Computed values

Meep, on r²SCAN gives Ga4 Pr9 (I4/m, no. 87) a contrast of the mask's dense lines of 93.3 % and a mask's difference in best focus between two pitches of 12.9 nm.
DFT-r2SCAN predicts that the (001) surface of KLiSe (P4/nmm) has a surface energy of 0.2 J/m².
DFT-r2SCAN gives Ga2 Nd5 (C2/c, no. 15) (remark: 4f moments left out) a net magnetic moment of 0.4 μB per atom.
DFT-r2SCAN gives the (221) surface of Al3 Fe1 (P42/mnm, no. 136) (non-spin-polarized) (remark: may be polar) a surface energy of 2.0 J/m².